DFT results

r2SCAN meta-GGA predicts that NaMg3InS5 (C2/m) has a density ρ of 3.28 g/cc, a decomposition energy ΔE$_{d}$ (compound minus competing phases) of 33 meV/atom and a crystal binding energy relative to isolated atoms of 3.75 eV atom⁻¹. DFT (PBE) predicts that LuUAl4 (F-43m) has a density ρ of 7.31 g/cc, a decomposition energy ΔE$_{d}$ (compound minus competing phases) of 112 meV/atom, a crystal binding energy relative to isolated atoms of 4.26 eV atom⁻¹ and a total DOS at the Fermi energy of 1.25 per eV per atom.